Simulation summary

Eu₂SrCl₆ (No. 164) was studied in r²SCAN+U, with Eu²⁺ and U = 5 eV, where its position of the lowest unoccupied 4f level (r2SCAN+U) equals 11.9 eV and its uppermost filled 4f level position calculated with r2SCAN + Hubbard U equals 1.7 eV.
EuB2O3F2 (P321) was studied in r²SCAN+U, with Eu²⁺ and U = 5 eV, where its position of the lowest unoccupied 4f level (r2SCAN+U) equals 13.4 eV and its uppermost filled 4f level position calculated with r2SCAN + Hubbard U equals 2.7 eV.
EuMgHF3 (Cmc21) was studied in r²SCAN+U, with Eu²⁺ and U = 5 eV, where its position of the lowest unoccupied 4f level (r2SCAN+U) equals 12.5 eV and its uppermost filled 4f level position calculated with r2SCAN + Hubbard U equals 1.9 eV.
Within r²SCAN+U, with Eu²⁺ and U = 5 eV, Sc₂Eu₂O₅ (No. 46) is found to have a position of the lowest unoccupied 4f level (r2SCAN+U) of 12.3 eV and an uppermost filled 4f level position calculated with r2SCAN + Hubbard U of 1.7 eV.
EuCl₂ (europium dichloride) (No. 189) was studied in r²SCAN+U, with Eu²⁺ and U = 5 eV, where its position of the lowest unoccupied 4f level (r2SCAN+U) equals 12.1 eV and its uppermost filled 4f level position calculated with r2SCAN + Hubbard U equals 1.9 eV.
EuSiO3 (Cmc21) was studied in r²SCAN+U, with Eu²⁺ and U = 5 eV, where its position of the lowest unoccupied 4f level (r2SCAN+U) equals 12.9 eV and its uppermost filled 4f level position calculated with r2SCAN + Hubbard U equals 2.2 eV.
BeEuLiF₅ (No. 143) was studied in r²SCAN+U, with Eu²⁺ and U = 5 eV, where its position of the lowest unoccupied 4f level (r2SCAN+U) equals 14.4 eV and its uppermost filled 4f level position calculated with r2SCAN + Hubbard U equals 3.5 eV.
EuLiF₃ (No. 62) was studied in r²SCAN+U, with Eu²⁺ and U = 5 eV, where its position of the lowest unoccupied 4f level (r2SCAN+U) equals 15.1 eV and its uppermost filled 4f level position calculated with r2SCAN + Hubbard U equals 4.3 eV.
Within r²SCAN+U, with Eu²⁺ and U = 5 eV, Eu2ZnH4Br2 (C2) is found to have a position of the lowest unoccupied 4f level (r2SCAN+U) of 10.9 eV and an uppermost filled 4f level position calculated with r2SCAN + Hubbard U of 0.5 eV.
Within r²SCAN+U, with Eu²⁺ and U = 5 eV, EuSO₄ (europium(II) sulfate) (No. 121) is found to have a position of the lowest unoccupied 4f level (r2SCAN+U) of 13.4 eV and an uppermost filled 4f level position calculated with r2SCAN + Hubbard U of 2.5 eV.
EuGeO₄H₂ (No. 122) was studied in r²SCAN+U, with Eu²⁺ and U = 5 eV, where its position of the lowest unoccupied 4f level (r2SCAN+U) equals 13.7 eV and its uppermost filled 4f level position calculated with r2SCAN + Hubbard U equals 3.0 eV.
EuCaH₂Se (No. 156) was studied in r²SCAN+U, with Eu²⁺ and U = 5 eV, where its position of the lowest unoccupied 4f level (r2SCAN+U) equals 9.5 eV and its uppermost filled 4f level position calculated with r2SCAN + Hubbard U equals -0.8 eV.
Eu₂PO₃N (No. 36) was studied in r²SCAN+U, with Eu²⁺ and U = 5 eV, where its position of the lowest unoccupied 4f level (r2SCAN+U) equals 11.3 eV and its uppermost filled 4f level position calculated with r2SCAN + Hubbard U equals 0.9 eV.
GaEuPO₄ (No. 11) was studied in r²SCAN+U, with Eu²⁺ and U = 5 eV, where its position of the lowest unoccupied 4f level (r2SCAN+U) equals 11.9 eV and its uppermost filled 4f level position calculated with r2SCAN + Hubbard U equals 1.2 eV.
EuSrS₂ (No. 123) was studied in r²SCAN+U, with Eu²⁺ and U = 5 eV, where its position of the lowest unoccupied 4f level (r2SCAN+U) equals 11.2 eV and its uppermost filled 4f level position calculated with r2SCAN + Hubbard U equals 0.8 eV.
Within r²SCAN+U, with Eu²⁺ and U = 5 eV, EuSrH₄ (No. 11) is found to have a position of the lowest unoccupied 4f level (r2SCAN+U) of 11.3 eV and an uppermost filled 4f level position calculated with r2SCAN + Hubbard U of 1.0 eV.
SrEuC₂O₆ (No. 156) was studied in r²SCAN+U, with Eu²⁺ and U = 5 eV, where its position of the lowest unoccupied 4f level (r2SCAN+U) equals 12.8 eV and its uppermost filled 4f level position calculated with r2SCAN + Hubbard U equals 1.9 eV.
Within r²SCAN+U, with Eu²⁺ and U = 5 eV, Eu₂SiSe₄ (No. 11) is found to have a position of the lowest unoccupied 4f level (r2SCAN+U) of 9.7 eV and an uppermost filled 4f level position calculated with r2SCAN + Hubbard U of -0.4 eV.
Within r²SCAN+U, with Eu²⁺ and U = 5 eV, EuZrB₂O₆ (No. 163) is found to have a position of the lowest unoccupied 4f level (r2SCAN+U) of 13.2 eV and an uppermost filled 4f level position calculated with r2SCAN + Hubbard U of 2.4 eV.
Within r²SCAN+U, with Eu²⁺ and U = 5 eV, EuZr(PO4)2 (C2/m) is found to have a position of the lowest unoccupied 4f level (r2SCAN+U) of 13.1 eV and an uppermost filled 4f level position calculated with r2SCAN + Hubbard U of 2.3 eV.
VEu₂O₄ (No. 139) was studied in r²SCAN+U, with Eu²⁺ and U = 5 eV, where its position of the lowest unoccupied 4f level (r2SCAN+U) equals 10.0 eV and its uppermost filled 4f level position calculated with r2SCAN + Hubbard U equals -0.4 eV.
EuLiCl₃ (No. 62) was studied in r²SCAN+U, with Eu²⁺ and U = 5 eV, where its position of the lowest unoccupied 4f level (r2SCAN+U) equals 12.2 eV and its uppermost filled 4f level position calculated with r2SCAN + Hubbard U equals 1.7 eV.
Within r²SCAN+U, with Eu²⁺ and U = 5 eV, Eu₂LaF₇ (No. 44) is found to have a position of the lowest unoccupied 4f level (r2SCAN+U) of 14.6 eV and an uppermost filled 4f level position calculated with r2SCAN + Hubbard U of 3.9 eV.
Within r²SCAN+U, with Eu²⁺ and U = 5 eV, EuLi₂SiO₄ (No. 152) is found to have a position of the lowest unoccupied 4f level (r2SCAN+U) of 13.0 eV and an uppermost filled 4f level position calculated with r2SCAN + Hubbard U of 2.5 eV.
Within r²SCAN+U, with Eu²⁺ and U = 5 eV, Eu₂TeI₂ (No. 164) is found to have a position of the lowest unoccupied 4f level (r2SCAN+U) of 9.6 eV and an uppermost filled 4f level position calculated with r2SCAN + Hubbard U of -0.6 eV.